formula	system	functional	remark	result
interstitial H near the interface of SiO2 on relaxed Si0.25Ge0.75(001)	within amorphous SiO2, 1.2 Å off interface 2, attached to 1 Ge in charge state q = +1, to 1 Si in charge state q = -1	TASK	one site in one model; shallow levels aren't counted; its rebonding leaves an atom further out short of a bond; its depth differs with its charge	equilibrium charge state with E_F = E_VBM of Si0.25Ge0.75 0.00 e; stable defect charge state at E_F = E_C of Si0.25Ge0.75 -1 e
C-type Y2O3	Ge_Y-H_i, energetically preferred configuration in each charge state	DD-r2SCAN	the pair may not be bound; its two charges lie on unlike sites or axes; not checked against measurements	E(0/−2) - E_VBM 4.83 eV; pressure coefficient of ε(0/-2) − E_V 11 meV/GPa; ∂(E_CBM − ε(0/-2))/∂P 18 meV/GPa